First-principles data

When Cu at the Σ13 (431)[-111] symmetric tilt grain boundary in bcc Mo (substituting for Mo, 3.95 solute atoms per nm²) is calculated with r2SCAN + Landauer transport (remark: this method missed its lab check on pure metals' clean boundaries; may not be converged), the excess specific resistance relative to the clean boundary is 0.053 fΩ m², the AR is 0.863 fΩ m², the mean electron reflection probability is 50.5 % and the Landauer conductance per unit area is 0.5851 ×10¹⁵ S/m².